Calculations on Cr₃Pt₁₃ (Amm2) with HISS (remark: not the ground state) yield a calculated band gap of 0.0 eV.